DFT results

r²SCAN+rVV10 predicts that benzoic acid adsorbed on amorphous HfO₂ with 6.7 OH/nm² (lateral cell area: 1.19 nm²) (remark: one patch of a glass that a learned potential made) has a shortest distance from the molecule's O to the surface's Hf of 2.29 Å, a shortest distance from the molecule's H to the surface's O of 1.55 Å, an elongation of the molecule's most stretched O-H bond on adsorption of 6 % and a net Bader charge of the adsorbed molecule of -0.03 e.